DFT results

trigonal Mo3Si5C8 [P3m1, trigonal] by r2SCAN -> lattice parameter a 3.102 Å, unit-cell edge length c 21.73 Å